Cu7Si (Fm-3m, no. 225), Ga incorporated on the Si sublattice, sublattice concentration 1/4
functional: DFT-PBEsol
substitution energy: 0.04 eV